Simulation summary

compound & case & method & remark & log10 of the reactive sticking probability at 300 °C, assuming no blocking by the layer \\
\hline
the reaction BH3* → BH2* + H* on Mo(321) precovered with 3.6 N(CH3)2 per nm² & 1.11 nm² cell & harmonic transition-state theory on rev-vdW-DF2 & this method missed its lab check on clean surfaces' barriers; any barrier to entering the layer is left out & 0.0 \\
reaction Ru(C6H6)(tmm)* → Ru(CH2C(CH)CH2)(C6H6)* + H* on Ru(0001) precovered with 10.1 H per nm² & 1.59 nm² cell, tmm: trimethylenemethane & harmonic transition-state theory on rev-vdW-DF2 & this method missed its lab check on clean surfaces' barriers; the search may have missed a lower arrangement of the layer; any barrier to entering the layer is left out; may be too fast, as any rise to the separated fragments isn't counted & 0.0 \\
reaction Ir(acac)3* → Ir(acac)2* + acac* on Ir(211) precovered with 5.5 NH per nm² & 1.82 nm² cell, acac: acetylacetonate & harmonic transition-state theory on RPBE//rev-vdW-DF2 & the layer rearranges into a higher form than its reference, and a lower one may exist; the search may have missed a lower arrangement of the layer; DFT didn't follow the whole path; may be too fast, as any rise to the separated fragments isn't counted & -43.5 \\